First-principles data

solution-phase equilibrium [Cr(C2H7O7P2)(H2O)5]²⁺ ⇌ [Cr(C2H6O7P2)(H2O)4]⁺ + H⁺ + H2O (solvent: water), ligand, in any protonation state: 1-hydroxyethane-1,1-diphosphonate; PBE0-D3(BJ)/SMD//B3LYP-D4 with 12 explicit outer waters (remark: the same calculation in ωB97M-V/SMD missed its lab check; the method's mean absolute error on like measurements is 2.2 log units); negative base-10 logarithm of the acid dissociation constant at 25 °C: -2.8
acid dissociation [Cr(C2O4)(H2O)4]⁺ ⇌ [Cr(C2O4)(OH)(H2O)3] + H⁺ in water, ligand, in any protonation state: oxalate; r2SCAN-D4/SMD//B3LYP-D4 with no outer waters and a literature proton hydration energy (remark: the same calculation in ωB97M-V/SMD missed its lab check; the method's mean absolute error on like measurements is 4.0 log units); negative base-10 logarithm of the acid dissociation constant at 25 °C: 0.2
the aqueous equilibrium [WOF(OH)2(H2O)2] ⇌ [WOF(OH)3]⁻ + H2O + H⁺; ωB97M-V/SMD//B3LYP-D4 with no outer waters and a literature proton hydration energy (remark: this method missed its lab check; the method's mean absolute error on like measurements is 4.1 log units); negative base-10 logarithm of the acid dissociation constant at 25 °C: -0.4; ΔG° of reaction at 25 °C: -2.4 kJ mol⁻¹
dissociation of aqueous [Ga(C10H13N2O8)(H2O)] into [Ga(C10H12N2O8)]⁻, H⁺ and H2O, ligand, in any protonation state: ethylenediaminetetraacetate; LC-ωPBE-D3(BJ)/SMD//B3LYP-D4 with no outer waters and a literature proton hydration energy (remark: the same calculation in ωB97M-V/SMD missed its lab check; the method's mean absolute error on like measurements is 4.1 log units); negative base-10 logarithm of the acid dissociation constant at 25 °C: -3.2
loss of H⁺ and 2 H2O from [Zn(CH2N5)2(H2O)4] to form [Zn(CH2N5)2(OH)(H2O)]⁻ in water, ligand, in any protonation state: 5-aminotetrazolate; ωB97M-V/SMD//B3LYP-D4 with 12 explicit outer waters (remark: this method missed its lab check; the method's mean absolute error on like measurements is 1.6 log units); negative base-10 logarithm of the acid dissociation constant at 25 °C: 8.9; ΔG° of reaction at 25 °C: 50.9 kJ mol⁻¹
the aqueous equilibrium [Ce(C2O4)2(H2O)4]⁻ ⇌ [Ce(C2O4)2(OH)(H2O)2]²⁻ + H2O + H⁺, ligand, in any protonation state: oxalate; ωB97M-V/SMD//B3LYP-D4 with no outer waters and a literature proton hydration energy (remark: this method missed its lab check; the method's mean absolute error on like measurements is 4.1 log units); negative base-10 logarithm of the acid dissociation constant at 25 °C: 12.8; ΔG° of reaction at 25 °C: 73.3 kJ mol⁻¹
deprotonation of [Mg(C2H6O7P2)(H2O)4] to [Mg(C2H5O7P2)(H2O)4]⁻ and H⁺ in aqueous solution, ligand, in any protonation state: 1-hydroxyethane-1,1-diphosphonate; LC-ωPBE-D3(BJ)/SMD//B3LYP-D4 with no outer waters and a literature proton hydration energy (remark: the same calculation in ωB97M-V/SMD missed its lab check; the method's mean absolute error on like measurements is 4.1 log units); negative base-10 logarithm of the acid dissociation constant at 25 °C: 7.9
aqueous deprotonation step [Sn(C2H6O7P2)(OH)(H2O)]⁻ → [Sn(C2H4O7P2)(H2O)2]²⁻ + H⁺, ligand, in any protonation state: 1-hydroxyethane-1,1-diphosphonate; LC-ωPBE-D3(BJ)/SMD//B3LYP-D4 with no outer waters and a literature proton hydration energy (remark: the same calculation in ωB97M-V/SMD missed its lab check; the method's mean absolute error on like measurements is 4.1 log units); negative base-10 logarithm of the acid dissociation constant at 25 °C: 9.6
deprotonation of [Pt(SO4)(H2O)3] to [Pt(SO4)(OH)(H2O)2]⁻ and H⁺ in aqueous solution, ligand, in any protonation state: sulfate; r2SCAN-D4/SMD//B3LYP-D4 with no outer waters and a literature proton hydration energy (remark: the same calculation in ωB97M-V/SMD missed its lab check; the method's mean absolute error on like measurements is 4.0 log units); negative base-10 logarithm of the acid dissociation constant at 25 °C: 1.9
the aqueous equilibrium [Hg(NH2OH)(H2O)5]²⁺ ⇌ [Hg(NH2OH)(OH)(H2O)]⁺ + 3 H2O + H⁺, ligand, in any protonation state: hydroxylamine; r2SCAN-D4/SMD//B3LYP-D4 with 12 explicit outer waters (remark: the same calculation in ωB97M-V/SMD missed its lab check; the method's mean absolute error on like measurements is 2.6 log units); negative base-10 logarithm of the acid dissociation constant at 25 °C: 3.1
the aqueous equilibrium [Sr(C2H5O7P2)(H2O)7]⁻ ⇌ [Sr(C2H4O7P2)(H2O)5]²⁻ + 2 H2O + H⁺, ligand, in any protonation state: 1-hydroxyethane-1,1-diphosphonate; ωB97M-V/SMD//B3LYP-D4 with 12 explicit outer waters (remark: this method missed its lab check; the method's mean absolute error on like measurements is 1.6 log units); negative base-10 logarithm of the acid dissociation constant at 25 °C: 3.6; ΔG° of reaction at 25 °C: 20.4 kJ mol⁻¹
the aqueous equilibrium [Hf(C3H2O4)(H2O)6]²⁺ ⇌ [Hf(C3H2O4)(OH)(H2O)5]⁺ + H⁺, ligand, in any protonation state: malonate; PBE0-D3(BJ)/SMD//B3LYP-D4 with no outer waters and a literature proton hydration energy (remark: the same calculation in ωB97M-V/SMD missed its lab check; the method's mean absolute error on like measurements is 4.1 log units); negative base-10 logarithm of the acid dissociation constant at 25 °C: 0.9